DFT results

[RPBE] S replacing Al at the coincidence heterointerface of Al3Sc(111) and the N-terminated (0001) face of WC-prototype TaN, solute coverage 1 atom per 0.87 nm², 1:4 coincidence cell, 0° rotation, TaN strained -1.6% and -1.6% (remark: the same calculation in r2SCAN missed its lab check; an idealized interface, with no sites tried inside the TaN; the fracture surfaces are metastable; the conductor would break within itself first): Rice-Wang ΔW_sep per solute, solute retained on the cleaved TaN surface (< 0 embrittling) = -0.05 eV
[PBE0-D3(BJ)] gas-phase reaction Sc(MeCp)3 + NH3 → Sc(MeCp)2(NH2) + MeCpH (remark: not checked against measurements; the saddle lies below the separated products; the barrier from the reactants' complex may be much higher): Δ‡H (one step, 298 K, from separated reactants) = 12.6 kJ mol⁻¹, Eyring activation entropy of one step at 298 K and 1 bar, with separated reactants as reference = -148 J/(mol K)
[RPA on r2SCAN's orbitals] excess Li atom in non-crystalline Y2Si2O7, in charge state +1, mean value across supercells (remark: not checked against measurements; a learned potential made the glass; from 1 of 2 cells): Em − Em(r2SCAN) for migration 10 Å from the lowest site = -0.03 eV
[r2SCAN] Si at the coincidence interface of Cu(111) with N-terminated TiN(111), substituting on the most compressed Cu site, one solute atom per 0.66 nm², matched at 4:3 surface cells, rotated by 30°, TiN strained by -2.4% and -2.4% (remark: not checked against measurements; an idealized interface, with no sites tried inside the TiN): solute segregation energy, referenced to a substitutional site in bulk Cu (negative values favour segregation) = -0.25 eV
[transition-state theory on optB88-vdW//r2SCAN+rVV10] amorphous SiO2 with 4.1 OH/nm², tetrakis(dimethylamido)titanium adsorbed, surface cell area 1.45 nm² (remark: not checked against measurements; one patch of a glass that a learned potential made; the slab has a lower form): Arrhenius activation energy of molecular desorption at 250 °C = 1.38 eV, decadic logarithm of the molecular desorption rate constant in s⁻¹ at 150 °C = 3.8, decadic logarithm of the molecular desorption rate constant in s⁻¹ at 250 °C = 7.0, decadic logarithm of the molecular desorption rate constant in s⁻¹ at 350 °C = 9.1, decadic logarithm of the molecular desorption rate constant in s⁻¹ at 450 °C = 10.6
[r2SCAN] C (#227), tensile loading in the [111] direction, uniaxial stress state: interatomic distance for the most elongated C–C neighbor pair under 0% tensile strain = 1.541 angstrom, interatomic distance for the most elongated C–C neighbor pair under 1% tensile strain = 1.556 angstrom, interatomic distance for the most elongated C–C neighbor pair under 2.5% tensile strain = 1.579 angstrom, interatomic distance for the most elongated C–C neighbor pair under 5% tensile strain = 1.622 angstrom, interatomic distance for the most elongated C–C neighbor pair under 7.5% tensile strain = 1.671 angstrom, interatomic distance for the most elongated C–C neighbor pair under 10% tensile strain = 1.725 angstrom
[r2SCAN+rVV10] hydrogenated amorphous silicon carbonitride (SiCN:H) with 39% H (modelled as Si36N22C28H54), over 5 cells of 140 atoms (remark: the glass is a bond-switching model): density = 1.90 g/cm³
[ωB97M-V//ωB97X-D3(BJ)] the gas-phase oxidative addition Ni(CO)3 + HCl → NiHCl(CO)3 (remark: this method missed its lab check on transition metals' reaction enthalpies): ΔrH(298 K) = 14.6 kJ mol⁻¹, Gibbs free energy of reaction at 100 °C and 1 bar = 65.7 kJ mol⁻¹, Gibbs free energy of reaction at 200 °C and 1 bar = 79.8 kJ mol⁻¹, Gibbs free energy of reaction at 300 °C and 1 bar = 93.8 kJ mol⁻¹, Gibbs free energy of reaction at 400 °C and 1 bar = 107.8 kJ mol⁻¹
[B2GP-PLYP-D3(BJ)//ωB97X-D3(BJ)] gas-phase dissociative ionization e⁻ + SiF2(OSiMe3) → SiF(OSiMe3)⁺ + F + 2 e⁻ (remark: not checked against measurements): thermochemical threshold Eth(0 K) = 13.54 eV
[rev-vdW-DF2] OH/H-terminated Si(100)-(2×1) (one of each per dimer, all OH on the same side of the dimer row), band of the antisymmetric C-H stretch of CH2 bonded to C and N (mixed with the antisymmetric C-H stretch of CH3 bonded to N; the higher in wavenumber of 2 such; one mode per cell) at the reacting site after the step O-H* + Hf(NEtMe)4 → O-Hf(NEtMe)3* + HNEtMe, 1.2 nm² surface cell (remark: the product may have lower forms): average bond length for the stretching mode = 1.110 angstrom
[transition-state theory on r2SCAN+rVV10] TiN(111), with a full layer of O in the places of the next N, and H on one O in three, reaction O-H* + MoCp2H2 → O-MoH(C5H5)2* + H2 (MoCp2H2 = bis(cyclopentadienyl)dihydridomolybdenum), 0.93 nm² cell, gas at 10 Pa (remark: this method missed its lab check on sticking probabilities; from a constrained structure, not a true saddle; with estimated vibrations): log10(r_net / s⁻¹) per site at 150 °C, competing reactions neglected = -5.1, log10(r_net / s⁻¹) per site at 250 °C, competing reactions neglected = -4.2, log10(r_net / s⁻¹) per site at 350 °C, competing reactions neglected = -3.6, log10(r_net / s⁻¹) per site at 450 °C, competing reactions neglected = -3.1
[DD-RSH-CAM] rhombohedral TiBaO3, As_Ti (remark: this method missed its lab check): (+/-) level relative to the valence band maximum = 3.38 eV, (+/-) level's depth below the conduction band minimum = 1.92 eV
[DD-r2SCAN] hafnon (HfSiO4), P_Si, spin state with total moment 1 μB for defect charge -4 and 0 μB for defect charge -5 (remark: it has rearranged away from the named sites; one charge is never the lowest (negative U); an unsure charge correction; one vibration describes it poorly; such barriers missed their lab check, and real ones can be far lower): electron capture barrier Eb (classical, CCD, initial charge state q = -4) = 0.32 eV, Marcus electron-capture barrier, q = -4 = 0.08 eV
[rev-vdW-DF2//r2SCAN+rVV10] amorphous ZrF4, reaction Zr(CH3)3* + F* → Zr vacancy + ZrF(CH3)3(g) at a top Zr atom (originally bonded to 6 F), 1.39 nm² cell (remark: not checked against measurements; one site of one small amorphous model): desorption energy of the volatile etch product = 1.95 eV
[LAK ΔSCF on r2SCAN geometries] amorphous oxide of In and Zn in the atomic ratio 1:2, nearest metal to an H on metal at interstitial H (charge -1) (remark: not checked against measurements; a learned potential made the glass; some sites may ionize in a larger cell; some sites aren't minima in HSE06; some sites include a lasting rearrangement of the glass; most sites probably have a lower form): Zn 2p XPS BE shift variability between sites where the probed atom is Zn (1 SD, n = 7) = 0.25 eV
[B3LYP-D4/C-PCM] fourth transition state in the aqueous cleavage of the Si-O bond of SiF3-OB(OH)3⁻ (a cluster model of borosilicate glass) by HF, 3 further explicit waters, etchant at 1 mol/L, associative path; at this point: H transfer: silicon–oxygen separation along the bond to the leaving group = 1.857 angstrom, imaginary frequency magnitude = 611 1/cm
[RPBE] Mg at the Σ13 (510)[001] STGB in bcc Mo, A = 0.76 nm² per solute (remark: the same calculation in r2SCAN missed its lab check): solute binding energy at the most stable site relative to a substitutional site in bulk Mo, negative if bound = -0.79 eV
[PBEsol] (La, Ta) co-doped anatase TiO2 (1 La_Ti + 1 Ta_Ti in 16 f.u.), most stable ordering identified (C2), optimized at zero stress, undistorted anatase axes labeled so that a ≤ b, single-domain state at 0 K and fixed strain (remark: the same calculation in r2SCAN+rVV10 missed its lab check; the cell is polar, so this may be a frozen ferroelectric's response): average static permittivity ⟨εs⟩ = 36.8, static dielectric constant along a = 43.5, static dielectric constant along b = 43.5, total (ionic + electronic) dielectric constant in the c direction = 23.4
[ωB97M-V//ωB97X-D3(BJ)] the gas-phase ion-pair formation e⁻ + MoO2Cl(NMe2) → MoOCl(NMe2)⁺ + O⁻ + e⁻ (remark: not checked against measurements): thermochemical threshold Eth(0 K) = 12.30 eV
[RPBE + dilute-defect thermodynamics] Al3Zr4 (#191), Zr_i, after kicking one aluminum atom out of its site (remark: not checked against measurements): effective defect formation energy in the stoichiometric compound at low temperature = 4.58 eV
[r2SCAN+rVV10] La-substituted wurtzite GaN (8.33% cation-site substitution), (0001) thin film, +3% epitaxial strain, one Ga44La4N48 SQS supercell, lowest unconstrained path found for ferroelectric switching of 48 f.u. (remark: not checked against measurements): energy barrier for polarization reversal = 77.0 meV per formula unit
[transition-state theory with Eckart tunneling on ωB97M-V//ωB97X-D3(BJ)] the gas-phase reaction SiCl3(CH2CH2CH3) + Si(NH2)(OSiH3)3 → Si(OSiH3)3(NHSiCl2(CH2CH2CH3)) + HCl, second reactant: a molecular model of an amino group on oxide; surface modeled: silicon oxynitride (remark: not checked against measurements): log10 of the fraction of collisions leading to reaction at 100 °C (high-pressure limit) = -15.2, log10 of the fraction of collisions leading to reaction at 200 °C (high-pressure limit) = -13.9, log10 of the fraction of collisions leading to reaction at 300 °C (high-pressure limit) = -13.0, log10 of the fraction of collisions leading to reaction at 400 °C (high-pressure limit) = -12.4
[HSE06] beta-Ga2O3 (C2/m), P on O's site, charge 0, spin 1/2, on the O site with 3 Ga at a mean 1.91 Å, about Cs symmetry, nucleus: O with 3 Ga at 1.84 to 1.96 Å, 3.16 Å from the atom with the most spin, mean of 2 alike (remark: this charge is never the stable one): smallest-magnitude principal value of the ¹⁷O hyperfine tensor = -14.2 MHz, ¹⁷O principal hyperfine coupling constant (middle by magnitude) = -14.3 MHz, oxygen-17 hyperfine interaction tensor eigenvalue farthest from zero = -26.0 MHz, core spin-polarisation contribution to A_iso(¹⁷O) = 2.83 MHz
[RPBE] Cu at the Σ3 (112)[1-10] symmetric tilt grain boundary in fcc Ir, one solute atom per 0.72 nm² (remark: the same calculation in r2SCAN missed its lab check): solute binding energy at the most stable site relative to a substitutional site in bulk Ir, negative if bound = -0.19 eV